First-principles data

crystal  space group  theory  result
monoclinic zirconium molybdate  C2/m  r2SCAN+rVV10  rms displacement along one axis at 0 K (Zr) 0.038 Å; rms displacement along one axis at 0 K (Mo) 0.037 Å; rms displacement along one axis at 0 K (O) 0.066 Å
Ag2GaBO4  I-4  DFT (r2SCAN)  rms displacement along one axis at 0 K (Ag) 0.047 Å; rms displacement along one axis at 0 K (Ga) 0.038 Å; rms displacement along one axis at 0 K (B) 0.052 Å; rms displacement along one axis at 0 K (O) 0.057 Å
triclinic BaCuO4  P-1  DFT (r2SCAN)  rms displacement along one axis at 0 K (Ba) 0.039 Å; rms displacement along one axis at 0 K (Cu) 0.042 Å; rms displacement along one axis at 0 K (O) 0.066 Å
monoclinic CsMnF4·2H2O  C2/c  r2SCAN+U  rms displacement along one axis at 0 K (Cs) 0.051 Å; rms displacement along one axis at 0 K (Mn) 0.048 Å; rms displacement along one axis at 0 K (O) 0.077 Å; rms displacement along one axis at 0 K (H) 0.137 Å; rms displacement along one axis at 0 K (F) 0.074 Å
GdY7O12  I212121  DFT (r2SCAN)  rms displacement along one axis at 0 K (Gd) 0.030 Å; rms displacement along one axis at 0 K (Y) 0.034 Å; rms displacement along one axis at 0 K (O) 0.055 Å
trigonal Nb2Li2SeS3  P3m1  DFT (r2SCAN)  rms displacement along one axis at 0 K (Li) 0.095 Å; rms displacement along one axis at 0 K (Nb) 0.033 Å; rms displacement along one axis at 0 K (Se) 0.037 Å; rms displacement along one axis at 0 K (S) 0.045 Å
Ca2Pd2Al  C2/c  DFT (r2SCAN)  rms displacement along one axis at 0 K (Ca) 0.054 Å; rms displacement along one axis at 0 K (Pd) 0.041 Å; rms displacement along one axis at 0 K (Al) 0.055 Å
tetragonal cobalt tantalate  P42/mnm  r2SCAN+U  rms displacement along one axis at 0 K (Co) 0.041 Å; rms displacement along one axis at 0 K (Ta) 0.030 Å; rms displacement along one axis at 0 K (O) 0.054 Å
orthorhombic Al2Ca3As4  Pnnm  DFT (r2SCAN)  rms displacement along one axis at 0 K (Ca) 0.054 Å; rms displacement along one axis at 0 K (Al) 0.052 Å; rms displacement along one axis at 0 K (As) 0.042 Å
baddeleyite-type NbON  P21/c  DFT (r2SCAN)  rms displacement along one axis at 0 K (Nb) 0.030 Å; rms displacement along one axis at 0 K (O) 0.053 Å; rms displacement along one axis at 0 K (N) 0.049 Å
rhombohedral Al3MnMg2S8  R-3m  DFT (r2SCAN)  rms displacement along one axis at 0 K (Mg) 0.056 Å; rms displacement along one axis at 0 K (Mn) 0.045 Å; rms displacement along one axis at 0 K (Al) 0.054 Å; rms displacement along one axis at 0 K (S) 0.051 Å